Ni<sub>3</sub>S (Cmcm), +1.5% (001) biaxial strain by PBEsol+DMFT → calculated energy gap 0.00 eV
cubic Br<sub>6</sub>Cs<sub>2</sub>Hf by DD-r2SCANH → calculated energy gap 5.96 eV
Sr3La3P3TeSe2 (Cm) by LDA → calculated energy gap 0.88 eV
Ga<sub>2</sub>InN<sub>3</sub> (P3m1) by HSE06 → calculated energy gap 1.57 eV